Q: What does HSEsol give for Al5P2As2Sb in R3m (on the lattice of Ga5P2As2Sb)?
A: The calculated minimum direct energy gap is 1.468 eV.